Calculated properties

[HSE06 (partly with r²SCAN force constants) + T-matrix and Boltzmann transport] 4H-silicon carbide, Cl_{C} center, 4H polytype, neutral defect on the hexagonal C site with 1 unpaired electron, orientational average (remark: the same calculation in r2SCAN missed its lab check; leaves out scattering by the defect's spin or reorientation; from a small supercell, whose images affect the defect strongly): lattice thermal conductivity at 300 K (1e17 defects/cm³) = 470 W/(m K), lattice thermal conductivity at 300 K (1e18 defects/cm³) = 460 W/(m K), lattice thermal conductivity at 300 K (1e19 defects/cm³) = 389 W/(m K), lattice thermal conductivity at 300 K (1e20 defects/cm³) = 230 W/(m K), lattice thermal conductivity at 300 K (1e21 defects/cm³) = 106 W/(m K)